First-principles data

compound	case	method	remark	⁷¹Ga quadrupolar coupling constant C_Q [MHz]	EFG tensor asymmetry
amorphous InGaZnO4	Ga atom (bonded to 4 O at 1.84 to 1.90 Å), melt-quench model no. 4, without defects	DFT-r2SCAN	such values missed their lab check; a learned potential made the glass	-19.3	0.59